Computed values

## reaction Ru(acac)2(CO)2* → Ru(acac)(CO)2* + acac* on Ru(0001), acac: acetylacetonate
r2SCAN+rVV10//rev-vdW-DF2 results
remark: the same calculation in rev-vdW-DF2 missed its lab check; DFT didn't follow the whole path
activation barrier relative to the adsorbed reactant: 0.76 eV
energy of the activated complex relative to the reactant in the gas phase: -2.94 eV

## conversion of the ring species cyclo[C(CH2CH3)CH2CH2CH2CH2CH]* to cyclo[C(CH2CH3)CH2CH2CH2CHCH]* with release of H* onto Mo(111)
RPBE//rev-vdW-DF2 results
remark: the reactant is unbound in this method, so this means little
activation barrier relative to the adsorbed reactant: 0.21 eV